Computed values

Q: What does PBE give for TaNbN2Br2 [P3m1] (remark: doubtful: it includes the strain energy of another functional's geometry)?
A: The excess enthalpy over a mechanical mixture of P3m1 NbNBr and P3m1 TaNBr is -21.83 meV/atom.